Calculated properties

- O diffusion along the Σ3 (111)[1-10] symmetric tilt grain boundary in fcc Ir: GGA-PBEsol (remark: the same calculation in r2SCAN missed its lab check) energy of O in the substitutional position above its ground-state configuration there 0.00 eV, relative energy of interstitial O, referenced to the most stable O state there 0.34 eV